{"formula": "Cd₄BeTe₅", "sg": "I-4, tetragonal", "case": "Sb substitutional on Te (Sb_Te)", "xc": "r2SCAN+rVV10, against HSE06's band edges", "defect's acceptor level, above the valence-band top [eV]": 0.56, "defect's deepest level, from the nearer band edge [eV]": 0.56}
{"formula": "c-silicon", "case": "substitutional Ga atom (Ga_Si)", "xc": "r2SCAN, against HSE06's band edges", "defect's acceptor level, above the valence-band top [eV]": 0.14, "defect's deepest level, from the nearer band edge [eV]": 0.14}
{"formula": "ordered GeTe₀.₂₅Se₀.₇₅", "sg": "Pmn2₁, orthorhombic", "case": "Na substitutional on Ge (Na_Ge)", "xc": "a hydrogen-like model (on r2SCAN+rVV10's band mass)", "remark": "a hydrogen-like estimate", "defect's acceptor level, above the valence-band top [eV]": 0.00, "defect's deepest level, from the nearer band edge [eV]": 0.00}
{"formula": "Ir₃Si₅", "sg": "P2₁/c, monoclinic", "case": "Fe substitutional on Ir (Fe_Ir)", "xc": "a hydrogen-like model (on r2SCAN's band mass)", "remark": "a hydrogen-like estimate", "defect's acceptor level, above the valence-band top [eV]": 0.01}